Computed values

[r2SCAN+rVV10] bare Ru(0001), band of the rock of CH3 bonded to three Ru (the lower in wavenumber of 2 such; one mode per cell) at the reacting site after the step OMe* → O* + CH3* (earlier: OMe is adsorbed alone), 1.0 nm² cell (remark: not checked against measurements; the product may have lower forms): infrared intensity (per cell, field normal to the surface) = 0.0 km/mol
[PBEsol ΔSCF on r2SCAN+rVV10 geometries] am-SiO2 with a surface OH concentration of 4.1 per nm², Si atom (in a molecule with no bond to the surface; bonded to 2 C and 2 Cl) of intact adsorbed SiMe2Cl2, θ = 0.69 nm⁻² (remark: its lab check passed, but had no case like this; one small patch, and a learned potential made the glass; the surface is metastable, as it has a lower form): core-level Si 2p3/2 binding energy (from the vacuum level of the adsorbate-free surface, calibrated to one measured line) = 107.58 eV, core-level Si 2p3/2 binding-energy shift (relative to the substrate's own line) = -1.00 eV
[r2SCAN-D4/SMD//B3LYP-D4 with 12 explicit outer waters] the aqueous equilibrium [B(C2O4)(OH)(H2O)] ⇌ [B(C2O4)(OH)2]⁻ + H⁺, ligand, in any protonation state: oxalate (remark: the same calculation in ωB97M-V/SMD missed its lab check; the method's mean absolute error on like measurements is 2.6 log units; a species often fell apart among outer waters): pKa at 25 °C = 0.9
[DFT-HSE06] oxygen vacancy (V_O) close to the interface between amorphous ZrO2 and amorphous Al2O3, 1.9 Å into the amorphous Al2O3 from interface 1, total charge +2, reaction: H in the O vacancy + H on a nearby anion → the vacancy + H2 (remark: one path at one site in one model; an end point may not be fully relaxed; the products have a lower arrangement; not checked against measurements): reverse barrier = 0.09 eV
[HISS] Cu interstitial near the amorphous SiO2/amorphous InGaZnO4 interface, distance to interface 2 = 0.2 Å, in a-InGaZnO4, CN(O) = 4 at q = +3, CN(O) = 2 at q = +1 (remark: one site in one model; one charge is only metastable; the glass itself may hold the carrier; not converged with the cell's size): transition level above valence band of amorphous InGaZnO4 (+3/+2) = -0.17 eV
[r2SCAN+rVV10] α-AlF3(01-12) at its sixfold site, reaction AlH* + 2 F* → Al vacancy + AlHF2(g) at a top Al atom (originally bonded to 6 F), 1.92 nm² cell (remark: not checked against measurements): desorption energy of the etch product = 5.41 eV
[DFT-r2SCAN] Ga vacancy near the HfO2/GaN(0001) interface, 1.6 Å into the GaN from interface 2, the N face, (000-1), of GaN against HfO2, at a site bonded to 4 N, Fermi level at the VBM of GaN, against α-Ga (remark: one site in one model; includes a wider rearrangement of the stack; not converged with the cell's size; not checked against measurements): formation energy (charge -3) = 9.12 eV
[DFT-HSE06] β-trisilicon tetranitride, Al–Al complex (Al_{Si}–Al_{Si}), charge -1, spin 1/2, about Cs symmetry, nucleus: Si with 4 N at 1.69 to 1.75 Å, 4.4 Å from the atom with the most spin, mean of 2 alike: net spin on the atom (in its Voronoi cell) = 0.000 electrons
[LDA + Kubo-Greenwood on PBEsol geometries] titanium disilicide (TiSi2) (Fddd, #70), random substitution of titanium by vanadium, c = 11.9/100 per lattice site, or 36% relative to Ti sites only, static ions, directional average (remark: the extrapolation to zero broadening is over 20% unsure): residual resistivity = 38.5 μΩ cm, residual resistivity per defect concentration = 3.2 μΩ cm per % of sites
[DFT-r2SCAN] V_O–2H complex near the interface of a-HfO2 on a-SiO2, 2.0 Å into the a-HfO2 from interface 1 (remark: one site in one model; the same calculation in HSE06 missed its lab check): transition level above valence band of amorphous HfO2 (+2/0) = 2.88 eV
[binary-encounter-Bethe (BEB) theory on G0W0 levels//ωB97X-D3(BJ)] gaseous S(OiPr)2, name: diisopropoxosulfur (remark: not checked against measurements): total electron-impact ionization cross section at 70 eV = 24.4 Å², total electron-impact ionization cross section at 100 eV = 23.9 Å², total electron-impact ionization cross section at 200 eV = 19.1 Å², total electron-impact ionization cross section at 500 eV = 11.3 Å², total electron-impact ionization cross section at 1000 eV = 6.83 Å²
[HISS] monoclinic hafnium(IV) oxide (P21/c, #14), C–Sn complex (C_{O}–Sn_{Hf}), 3-fold Hf-coordinated O site, mean distance 2.08 Å, total magnetic moment 1 μB for q = +1 and 2 μB for q = 0 (remark: one charge is never the lowest (negative U); the spin is unsure; one vibration describes it poorly; from an extrapolated curve; such barriers missed their lab check, and real ones can be far lower): classical capture barrier from the configuration-coordinate curves (electron capture at charge +1) = 0.45 eV, Marcus capture barrier (electron capture at charge +1) = 0.03 eV